Simulation summary

| Crystal | Space group | System | Theory | Remark | Result |
|---|---|---|---|---|---|
| Nb6BiTe | P4mm | - | r²SCAN | - | mass per unit volume 8.69 g/cm³; energy above the convex hull of competing phases 17 meV/atom; cohesive energy per atom 5.51 eV/atom; Fermi-level density of states 0.72 per eV per atom |
| CaCu<sub>5</sub> | P6/mmm | - | r²SCAN | - | bulk elastic modulus 104 GPa |
| Hf<sub>3</sub>TiN<sub>2</sub> (001) | Amm2 | - | r²SCAN | - | surface formation energy 2.27 J/m² |
| VMoAl<sub>3</sub>Si | Pc | - | GGA-PBEsol | - | theoretical band-gap energy 0.00 eV |
| Ac<sub>3</sub>O<sub>4</sub> (0001) | P-3m1 | - | GGA-PBEsol | - | surface formation energy 0.60 J/m² |
| In<sub>4</sub>SbAs<sub>3</sub> | Pmn2<sub>1</sub> | - | r²SCAN+rVV10 | - | mass per unit volume 5.64 g/cm³; energy above the convex hull of competing phases 17 meV/atom; cohesive energy per atom 3.12 eV/atom |
| BiSbF<sub>8</sub> | P-1 | - | HSE | - | magnetic moment per atom 0.00 μB/atom |
| NaRh<sub>3</sub>O<sub>6</sub> | C2/m | - | r²SCAN | - | mass per unit volume 5.43 g/cm³; energy above the convex hull of competing phases 89 meV/atom; Fermi-level density of states 0.50 per eV per atom |
| WC-type ReN | - | - | r²SCAN | - | magnetic moment per atom 0.00 μB/atom |
| Sn<sub>3</sub>Se | Pmm2 | - | r²SCAN+rVV10 | - | magnetic moment per atom 0.00 μB/atom |
| Hf<sub>2</sub>BTe | P6<sub>3</sub>/mmc | - | r²SCAN | - | bulk elastic modulus 129 GPa |
| Ni<sub>6</sub>GeP<sub>2</sub> | P-62c | - | LDA | - | bulk elastic modulus 228 GPa |
| W4TeS7 | R3m | (10-17) surface | r²SCAN+D4 | may be polar | surface formation energy 0.75 J/m² |
| Rb2NaGdH6 | Fm-3m | - | HSE | - | theoretical band-gap energy 3.54 eV |
| Er<sub>5</sub>Pd<sub>2</sub>Cu<sub>2</sub> | I4/mmm | - | r²SCAN | - | volume per atom 21.5 Å^3/atom |
| Ag<sub>4</sub>ZnGa<sub>3</sub>O<sub>8</sub> | R-3m | - | r²SCAN | - | mass per unit volume 7.21 g/cm³; energy above the convex hull of competing phases 23 meV/atom; cohesive energy per atom 4.03 eV/atom; Fermi-level density of states 0.33 per eV per atom |
| TiTc<sub>2</sub>N<sub>4</sub> | Pnnm | - | r²SCAN | the magnetic order is undecided | magnetic moment per atom 0.00 μB/atom |
| CeMgZr<sub>3</sub>N<sub>6</sub> | P2<sub>1</sub>/m | - | r²SCAN | - | ΔE<sub>f</sub> -1.69 eV/atom |
| Mg<sub>2</sub>Sn<sub>3</sub>Se<sub>8</sub> | P2<sub>1</sub>3 | - | r²SCAN+rVV10 | - | bulk elastic modulus 46 GPa |
| MgZnGaS<sub>3</sub>Cl | P2<sub>1</sub>/m | - | HSE | - | ΔE<sub>f</sub> -1.19 eV/atom |
| CaAlGeN<sub>3</sub> | P2<sub>1</sub> | - | r²SCAN | - | ΔE<sub>f</sub> -1.09 eV/atom |
| Mo20FeSi42 | P2 | - | r²SCAN | - | bulk elastic modulus 218 GPa |
| Mo<sub>5</sub>N<sub>3</sub> (10-14) | P6<sub>3</sub>/mmc | - | r²SCAN | - | surface formation energy 2.76 J/m² |
| Cs<sub>3</sub>AsS<sub>4</sub> | Pnma | - | HSE | - | theoretical band-gap energy 3.47 eV |
| GeAs (0001) | R3m | - | RPBE | on the first side of (0001), O next to Ge, H to As | RPBE energy barrier for dissociative chemisorption of H<sub>2</sub>O(g) 1.20 eV; RPBE transition-state energy for H<sub>2</sub>O dissociation 1.20 eV; RPBE energy of H<sub>2</sub>O fragments coadsorbed on neighboring sites 0.48 eV |
| CsAg<sub>2</sub>CdAlS<sub>4</sub> | P2/c | - | r²SCAN+rVV10 | - | magnetic moment per atom 0.00 μB/atom |
| Co2SiP | P21/m | - | r²SCAN | - | bulk elastic modulus 209 GPa |
| SrLaNiO<sub>4</sub> | Cmcm | - | r²SCAN | - | maximum on-site magnetic moment 0.82 Bohr magnetons; J<sub>s</sub> 0.00 T; magnetic energy difference ΔE = E<sub>other</sub> − E<sub>FM</sub> (lowest-energy other order) -14 meV per magnetic atom |
| Ca<sub>3</sub>MgSe<sub>4</sub> | Cmmm | - | r²SCAN+rVV10 | - | volume per atom 24.4 Å^3/atom |
| RbZr5ON5 | P21/m | - | r²SCAN | - | mean surface energy of the equilibrium morphology 0.72 J/m²; surface area fraction of the dominant form on the equilibrium crystal shape 68 %; flatness of the Wulff polyhedron 3.85; elongation ratio of the Wulff shape 1.1; sphericity of the equilibrium crystal shape 0.65; E<sub>form</sub> (5 nm NP) -1.851 eV/atom |
| B<sub>3</sub>AsP<sub>2</sub> | Cmc2<sub>1</sub> | - | HSE06+D3 | - | theoretical electronic band gap E<sub>g</sub> with SOC included 1.62 eV; energy above the convex hull of competing phases 13 meV/atom |
| RbNb<sub>4</sub>O<sub>10</sub> | C2/m | - | r²SCAN | the magnetic order is undecided | maximum on-site magnetic moment 0.12 Bohr magnetons; J<sub>s</sub> 0.04 T; magnitude of the spin polarisation P at the Fermi energy 51 %; magnetic energy difference ΔE = E<sub>other</sub> − E<sub>FM</sub> (lowest-energy other order) 4 meV per magnetic atom |